First-principles data

ScZr5Rh6 (Cmmm), (010) slab, 20.7 Å thick film by HSEsol => work function 4.0 eV
ScAg8 (I4/mmm), (110) slab, 6.1 Å thick film by DFT-HSE06 => work function 4.2 eV
NiCu5 (Amm2), (010) surface, 6.3 Å film by r2SCAN+rVV10 => work function 4.5 eV
YNiZn3 (P2_1/m), (010) slab, 4.0 Å thick film by DFT-r2SCAN => work function 3.4 eV
La3CoAl3Si2, thin (10-10)-oriented layer, around 12 Å in thickness, indices relative to the ordered structure's axes, outermost La exchanged for Y by DFT-HSE06 => work function 3.3 eV
SrAuAs (I4_1md), (100) slab, 8.8 Å thick film by BEEF-vdW => work function 3.4 eV
Zr2CoSi2 (C2/m), (010) slab, 7.7 Å thick film by r2SCAN+rVV10 => work function 4.3 eV
D022 WNi3, (100) slab, 7.1 Å thick film by DFT-HSE06 => work function 5.0 eV